Computed values

Crystal, Symmetry, Method, Result
FeNbO3F, P21/m, r2SCAN+U, "occupation n_3d per Fe atom 6.1; iron 3d band centre (filled states only, valence band top at zero) -3.18 eV; occupation n_4d per Nb atom 2.5; niobium 4d band centre (filled states only, valence band top at zero) -5.18 eV; occupation n_2p per O atom 4.9; oxygen 2p band centre (filled states only, valence band top at zero) -3.90 eV"
tetragonal K4Ge9O20, #88, r2SCAN meta-GGA, "occupation n_3p per K atom 6.0; potassium 3p band centre (filled states only, valence band top at zero) -10.65 eV; occupation n_4s per Ge atom 0.6; germanium 4s band centre (filled states only, valence band top at zero) -7.13 eV; occupation n_4p per Ge atom 1.0; germanium 4p band centre (filled states only, valence band top at zero) -3.90 eV"
MoRh2Pt2, C2/m, r2SCAN meta-GGA, occupation n_4d per Mo atom 5.1; DOS-weighted average of E − E_F over occupied Mo 4d states -3.13 eV; occupation n_4d per Rh atom 8.2; DOS-weighted average of E − E_F over occupied Rh 4d states -2.93 eV; occupation n_5d per Pt atom 8.8; DOS-weighted average of E − E_F over occupied Pt 5d states -3.94 eV
rhombohedral rubidium sodium calcium bromide Rb3Na3CaBr8, #166, r2SCAN+rVV10, "occupation n_4p per Rb atom 6.0; rubidium 4p band centre (filled states only, valence band top at zero) -8.97 eV; occupation n_4p per Br atom 5.8; bromine 4p band centre (filled states only, valence band top at zero) -0.73 eV"
rhombohedral Ba-Sr-Ni-Zn compound BaSrNiZn, #160, r2SCAN+rVV10, occupation n_5p per Ba atom 6.0; DOS-weighted average of E − E_F over occupied Ba 5p states -14.21 eV; occupation n_3d per Ni atom 9.2; DOS-weighted average of E − E_F over occupied Ni 3d states -1.53 eV; occupation n_3d per Zn atom 10; DOS-weighted average of E − E_F over occupied Zn 3d states -7.43 eV
cubic ytterbium thallium nitride Yb3TlN, #221, r2SCAN meta-GGA, occupation n_6p per Tl atom 2.2; DOS-weighted average of E − E_F over occupied Tl 6p states -1.11 eV; occupation n_2p per N atom 4.1; DOS-weighted average of E − E_F over occupied N 2p states -2.96 eV
tetragonal ThTcAsN, #129, r2SCAN meta-GGA, occupation n_6d per Th atom 1.9; DOS-weighted average of E − E_F over occupied Th 6d states -3.47 eV; occupation n_5f per Th atom 0.7; DOS-weighted average of E − E_F over occupied Th 5f states -2.24 eV; occupation n_4d per Tc atom 6.2; DOS-weighted average of E − E_F over occupied Tc 4d states -2.33 eV
cubic Sr2NiTeO6, #225, r2SCAN+U, "occupation n_3d per Ni atom 8.2; nickel 3d band centre (filled states only, valence band top at zero) -2.58 eV; occupation n_5s per Te atom 0.6; tellurium 5s band centre (filled states only, valence band top at zero) -9.45 eV; occupation n_5p per Te atom 1.2; tellurium 5p band centre (filled states only, valence band top at zero) -5.54 eV"
BaMg3Ag2, C2/m, r2SCAN meta-GGA, occupation n_5p per Ba atom 6.0; DOS-weighted average of E − E_F over occupied Ba 5p states -14.18 eV; occupation n_4d per Ag atom 9.9; DOS-weighted average of E − E_F over occupied Ag 4d states -5.19 eV
Ca2Ni3Si5, Ibam, r2SCAN meta-GGA, occupation n_3d per Ni atom 8.9; DOS-weighted average of E − E_F over occupied Ni 3d states -2.45 eV; occupation n_3p per Si atom 3.1; DOS-weighted average of E − E_F over occupied Si 3p states -3.76 eV
RaLaF5, C2/c, r2SCAN meta-GGA, "occupation n_5d per La atom 0.9; lanthanum 5d band centre (filled states only, valence band top at zero) -1.67 eV; occupation n_4f per La atom 0.2; lanthanum 4f band centre (filled states only, valence band top at zero) -0.91 eV; occupation n_2p per F atom 5.7; fluorine 2p band centre (filled states only, valence band top at zero) -0.90 eV"
tetragonal lanthanum zinc selenide La5ZnSe4, #139, r2SCAN+rVV10, occupation n_5d per La atom 2.2; DOS-weighted average of E − E_F over occupied La 5d states -2.63 eV; occupation n_4f per La atom 0.2; DOS-weighted average of E − E_F over occupied La 4f states -2.26 eV; occupation n_3d per Zn atom 9.9; DOS-weighted average of E − E_F over occupied Zn 3d states -7.24 eV
Y10In3Sn3, P-62m, r2SCAN meta-GGA, occupation n_5s per Sn atom 1.3; DOS-weighted average of E − E_F over occupied Sn 5s states -7.44 eV; occupation n_5p per Sn atom 3.2; DOS-weighted average of E − E_F over occupied Sn 5p states -2.01 eV
rhombohedral Y-Rh-Ga compound YRh2Ga, #166, r2SCAN meta-GGA, occupation n_4d per Y atom 1.9; DOS-weighted average of E − E_F over occupied Y 4d states -2.37 eV; occupation n_4d per Rh atom 8.4; DOS-weighted average of E − E_F over occupied Rh 4d states -2.41 eV; occupation n_4s per Ga atom 1.1; DOS-weighted average of E − E_F over occupied Ga 4s states -7.09 eV
SrRh5Sb3, Cmcm, r2SCAN meta-GGA, occupation n_4d per Rh atom 8.5; DOS-weighted average of E − E_F over occupied Rh 4d states -2.42 eV; occupation n_5s per Sb atom 1.5; DOS-weighted average of E − E_F over occupied Sb 5s states -10.34 eV; occupation n_5p per Sb atom 3.4; DOS-weighted average of E − E_F over occupied Sb 5p states -4.05 eV
monoclinic barium strontium tin oxide BaSr2Sn3O9, #5, r2SCAN meta-GGA, "occupation n_2p per O atom 5.2; oxygen 2p band centre (filled states only, valence band top at zero) -1.69 eV"